First-principles data

- Pd₃TeSe₅ in R3, using the Pt₃TeSe₅ cell parameters: rev-vdW-DF2 calculated band gap 0.00 eV
- D022 NbAl3 in I4/mmm, +1% biaxial strain in the (110) plane: LDA (VWN) calculated band gap 0.00 eV; vs measured: unstrained NbAl3 (phase not stated): band gap = 0 eV (metallic, no gap)
- Sc₆TeSe in Amm2, (001)-plane biaxial strain: +3%, cell clamped out of plane: GGA-PBEsol calculated band gap 0.00 eV
- LaInS₂ in R-3m, under biaxial strain of +1.5% in the (0001) plane: GW (G₀W₀@PBEsol) calculated band gap 2.19 eV
- Mg₂RuCu in P4/mmm, (110)-plane biaxial strain: +3%, cell clamped out of plane: HSE calculated band gap 0.00 eV
- YLu2TaO7 in Cmcm, +2.25% biaxial strain in the (001) plane, other dimensions held: HSE calculated band gap 5.07 eV
- HfSbTe₄ in C2: r2SCAN+D3(BJ) calculated band gap 0.00 eV
- NiFeCo₆ in Cmmm: GGA-PBEsol calculated band gap 0.00 eV